We ran LDA on cadmium telluride (CdTe) [P3̄m1, No. 164] and found that its bulk modulus is 34 GPa. When CdTe (phase not stated) is measured, the bulk modulus is 42.4 GPa (298 K, adiabatic, from measured elastic constants).
We ran PBEsol on Fe₃Pd₅ [P4/mmm, No. 123] ([100] axis strained uniaxially by -2.4%) and found that its density of states within about 0.2 eV of the Fermi level is 0.690 states/eV per atom, its spin polarisation near the Fermi level is -50.10 %, its largest spin moment on one atom is 2.978 μB, its energy relative to the unstrained cell is 6.168 meV/atom and its uniaxial stress, positive in tension is -6.518 GPa.
When Mn₄Fe₂GeSi [P4̄m2, No. 115] (-1.2% equibiaxial strain in (001)) is calculated with PBEsol (remark: doubtful), the lattice constant a is 3.898 Å, the lattice constant c is 5.664 Å, the density is 8.336 g/cm³, the mean distance to the nearest neighbour is 2.401 Å, the shortest distance from Mn to its first shell of neighbours is 2.393 Å and the longest distance from Mn to its first shell of neighbours is 2.888 Å.
When bcc argon [Im3̄m, No. 229] is calculated with PET-MAD-S 1.6+D3(BJ) (machine-learned potential), the volume is 39.7 Å³/atom.
When ZrRuCo4 [F-43m] (+1% biaxial strain in the (001) plane) is calculated with PBEsol, the density of states within about 0.2 eV of the Fermi level is 1.123 states/eV per atom, the spin polarisation near the Fermi level is -58.18 %, the largest spin moment on one atom is 1.455 μB, the energy relative to the unstrained cell is 2.416 meV/atom and the mean in-plane stress, positive in tension is 3.212 GPa.
We ran r2SCAN+rVV10 on SrLaFe2O5 [P4/mmm] and found that its net moment is 0.96 μB/atom.
When AuPd₄Sb [R3̄m, No. 166] is calculated with PBEsol, the energy of formation is -0.04 eV/atom.
When Mg2MnCl6 [C2/m] (spins ferromagnetic) is calculated with r²SCAN (remark: doubtful), the mean electron mass is 2.00 m_e.
When C10H16N2O2 [P-1] (at 1 GPa) is calculated with evGW@r2SCAN, the computed band gap is 5.91 eV.
We ran HSE06+D3(BJ) on C₂H₉N₅O₇ [P1̄, No. 2] and found that its computed smallest direct gap is 3.047 eV.
When AuInS₂ [P4₂/m, No. 84] (+0.5% equibiaxial strain in (001)) is calculated with LAK (remark: doubtful), the hole mass (harmonic mean over directions) is 1.559 m_e.
When Hf₃VFe₄ [P4/mmm, No. 123] is calculated with LDA, the volume is 13.5 Å³/atom.